Calculated properties

According to HSE06 (relaxed in HSE06), H at an interstitial site in amorphous In-Ga-Zn oxide (In:Ga:Zn = 3:1:1 at. ratio) (averaged over sites) (remark: a learned potential made the glass; not checked against measurements; in r2SCAN it would probably ionise first at some sites) has a lowest single-hop barrier (charge -1, H moves among the metals) of 0.75 eV. At the HSE06 (relaxed in HSE06) level, H at an interstitial site in amorphous In-Ga-Zn oxide (In:Ga:Zn = 1:3:2 at. ratio) (averaged over sites) (remark: a learned potential made the glass; not checked against measurements; in r2SCAN it would probably ionise first at some sites) shows a lowest single-hop barrier (charge -1, H moves among the metals) of 0.78 eV. At the HSE06 level, an O vacancy in amorphous Ga2O3 (mean over 4 sites with 4 Ga around the O site) (remark: a learned potential made the glass; not checked against measurements) shows a lowest single-hop barrier (charge +2, the vacancy moves) of 0.40 eV. According to HSE06, the V_O-2H complex in a-InGaZnO with In:Ga:Zn = 1:1:2 (averaged over sites) (remark: a learned potential made the glass; not checked against measurements; in r2SCAN it would probably ionise first at some sites) has a lowest single-hop barrier (charge 0, H moves among the metals) of 0.92 eV, a lowest single-hop barrier (charge 0, from two H on metals to H2) of 1.24 eV and a lowest single-hop barrier (charge 0, from two H on metals to one H on metal and a hydroxyl) of 1.10 eV. At the HISS level, a doubly H-occupied O vacancy in amorphous gallium zinc oxide (Ga/Zn = 1/1) (averaged over sites) (remark: a learned potential made the glass; not checked against measurements) shows a lowest single-hop barrier (charge 0, H moves among the metals) of 1.12 eV, a lowest single-hop barrier (charge 0, from two H on metals to H2) of 1.61 eV and a lowest single-hop barrier (charge 0, from two H on metals to one H on metal and a hydroxyl) of 1.75 eV. According to DD-PBE0, interstitial H in amorphous InGaZnO4 (cooled at 3 K/ps) (mean over sites) (remark: a learned potential made the glass; not checked against measurements) has a lowest single-hop barrier (charge +1, the proton moves to another O) of 0.68 eV. According to HSE06 (relaxed in HSE06), the V_O-2H complex in a-InGaZnO with In:Ga:Zn = 1:1:4 (averaged over sites) (remark: a learned potential made the glass; not checked against measurements) has a lowest single-hop barrier (charge 0, from two H on metals to one H on metal and a hydroxyl) of 1.58 eV and a lowest single-hop barrier (charge 0, H moves among the metals) of 0.76 eV. According to r²SCAN, one H substituting for O in amorphous In-Ga-Zn oxide (In:Ga:Zn = 1:2:1) (averaged over sites) (remark: a learned potential made the glass; not checked against measurements; in r2SCAN it would probably ionise first at some sites) has a lowest single-hop barrier (charge +1, from H on metal to a hydroxyl) of 1.25 eV and a lowest single-hop barrier (charge +1, H moves among the metals) of 1.61 eV. At the HSE06 level, hydrogen interstitial defect in a-Ga-Zn-O, Ga/Zn = 1/2 (averaged over sites) (remark: a learned potential made the glass; not checked against measurements; in r2SCAN it would probably ionise first at some sites) shows a lowest single-hop barrier (charge -1, H moves among the metals) of 0.82 eV. At the HSE06 (relaxed in HSE06) level, vacant O site in amorphous In–Zn oxide (In:Zn = 1:5) (averaged over sites) (remark: a learned potential made the glass; not checked against measurements) shows a lowest single-hop barrier (charge +2, the vacancy moves) of 0.64 eV. At the HISS level, H at an interstitial site in amorphous In-Ga-Zn oxide (In:Ga:Zn = 2:1:2 at. ratio) (averaged over sites) (remark: a learned potential made the glass; not checked against measurements; in r2SCAN it would probably ionise first at some sites) shows a lowest single-hop barrier (charge -1, H moves among the metals) of 0.95 eV. At the HSE06 level, V_O in a-In-Ga-Zn-O (In:Ga:Zn = 4:1:1) (average over 5 sites, each O site surrounded by 2 In + 1 Ga) (remark: a learned potential made the glass; not checked against measurements) shows a lowest single-hop barrier (charge +2, the vacancy moves) of 0.66 eV. According to HSE06 (relaxed in HSE06), an O vacancy holding one H in amorphous In2O3 (mean over sites) (remark: a learned potential made the glass; not checked against measurements; in r2SCAN it would probably ionise first at most sites) has a lowest single-hop barrier (charge +1, H moves among the metals) of 1.76 eV. At the r²SCAN level, the V_O-2H complex in a-InGaZnO with In:Ga:Zn = 1:3:6 (averaged over sites) (remark: a learned potential made the glass; not checked against measurements) shows a lowest single-hop barrier (charge 0, from two H on metals to one H on metal and a hydroxyl) of 1.16 eV and a lowest single-hop barrier (charge 0, H moves among the metals) of 0.75 eV. According to r²SCAN, an O vacancy capturing one H in amorphous In-Ga-O (In:Ga = 1:5) (averaged over sites) (remark: a learned potential made the glass; not checked against measurements) has a lowest single-hop barrier (charge +1, H moves among the metals) of 1.43 eV and a lowest single-hop barrier (charge +1, from H on metal to a hydroxyl) of 1.28 eV.